At the HSE06 hybrid DFT level, TlHgF3 (Pnma) shows an average volume per atom of 18.4 Å³/atom.
According to r2SCAN+rVV10, cesium copper telluride (Cs2Cu4Te9) (R3, rhombohedral) has an average volume per atom of 33.8 Å³/atom.
At the r2SCAN meta-GGA level, Mg8Sc24B32F3 (P3m1, trigonal) shows an average volume per atom of 13.1 Å³/atom.
At the r2SCAN+rVV10 level, RbTi6Cl7 (P3) shows an average volume per atom of 22.0 Å³/atom.
According to r2SCAN meta-GGA, Ti12Ta12CuC12 (Pm) (no spin) has an average volume per atom of 13.5 Å³/atom.
According to r2SCAN+rVV10, K8Hg2In5VTe16 (P-42m) has an average volume per atom of 33.5 Å³/atom.
According to r2SCAN meta-GGA, magnesium gallium arsenide (Mg3Ga12As14) (P3m1, trigonal) has an average volume per atom of 22.6 Å³/atom.
At the r2SCAN meta-GGA level, strontium scandium hafnium nitride (SrSc7Hf8N16) (R-3m, rhombohedral) shows an average volume per atom of 11.8 Å³/atom.
According to r2SCAN+rVV10, Ta10B10Sb (Cmmm, orthorhombic) has an average volume per atom of 11.8 Å³/atom.
At the r2SCAN+rVV10 level, barium oxide (Ba6O) (R-3, rhombohedral) shows an average volume per atom of 49.5 Å³/atom.
According to r2SCAN+rVV10, Cs2HgInBi2 (Ibam) has an average volume per atom of 40.3 Å³/atom.
At the r2SCANh level, TiTa2SbP6O24 (R3, rhombohedral) shows an average volume per atom of 13.9 Å³/atom.